{"formula": "monoclinic NiRhAs₂Se₆", "sg": "C2", "xc": "rev-vdW-DF2", "Ni–neighbour distance averaged over the 6 closest atoms [Å]": 2.435, "Rh–neighbour distance averaged over the 6 closest atoms [Å]": 2.485}
{"formula": "monoclinic NiAsSe₃", "sg": "C2/m", "xc": "rev-vdW-DF2", "Ni–neighbour distance averaged over the 6 closest atoms [Å]": 2.412}